Rb2NaPBr6 (Fm-3m) / r²SCAN+rVV10 / electron effective mass for density of states calculations 1.1 m_0 / effective conduction band density of states (300 K) 2.7e+19 cm⁻³ / ΔE to next CB 1.15 eV / hole effective mass mh* 2.0 m_0 / hole density-of-states effective mass 7.3 m_0 / Nv at 300 K 4.9e+20 cm⁻³
Na2GeTeO6 (P-31c) / r²SCAN / electron effective mass for density of states calculations 0.48 m_0 / effective conduction band density of states (300 K) 8.4e+18 cm⁻³ / ΔE to next CB 0.57 eV / hole effective mass mh* 20 m_0 / hole density-of-states effective mass 32 m_0 / Nv at 300 K 4.6e+21 cm⁻³